DFT results

rhombohedral In4AlN5 [R3m, #160], uniaxial strain ε = -4.5% along [1-100]; PET-OMat-S (machine-learned potential); volume: 14.7 Å³/atom
zinc orthosilicate-III [Pnma, #62]; r2SCAN; longest distance from O to its first shell of neighbours: 1.633 Å
monoclinic HfZrTa2Se8 [C2/m, #12]; rVV10; formation energy: -0.98 eV/atom
cubic InNiSn [F-43m, #216]; LDA; computed band gap: 0.00 eV
rhombohedral Mg2RuGa3 [R-3m, #166], under biaxial strain of -3% in the (0001) plane, other dimensions fixed; HSE06; computed band gap: 0.00 eV
trigonal Ta4W2Ru3 [P-3m1, #164]; HSE03; computed band gap: 0.00 eV
orthorhombic Mo4Rh3Pt [Cmm2, #35]; PBEsol; elastic Debye temperature: 490.5 K
orthorhombic TaNb5AsP5 [Imm2, #44]; r2SCAN; formation energy: -1.04 eV/atom